DFT results

crystal & system & method & remark & result \\
\hline
otherwise H-terminated Si(001)-(2×1) & reaction SiH3* → SiH* + H2(g) (elimination from an adsorbed fragment; the group's H leaves with one of its own H atoms) at the two atoms of one dimer (Si-SiH3 and Si-H), 2.36 nm² supercell & rev-vdW-DF2//r2SCAN+rVV10 & not checked against measurements & activation barrier (largest rise from a minimum to a saddle) 2.02 eV; reverse barrier (largest rise from a minimum to a saddle) 0.18 eV \\
(110) surface of germanium with every outermost atom terminated by a single hydrogen atom & etch step (*Ge)(*GeH)2GeH + HF(g) + H2O(g) → (*GeH)2GeHF + *GeH + H2O(g) (HF breaking the Ge-Ge back bond, with H2O as the proton's relay), cell area 1.36 nm² & r2SCAN+rVV10 & this method missed its lab check on barriers & activation barrier (from the adsorbed state) 1.69 eV; transition-state energy (relative to the separated reactants) 0.98 eV; reverse barrier (from the adsorbed products) 0.88 eV; overall barrier (largest rise from any state to a later one, desorption included) 1.69 eV \\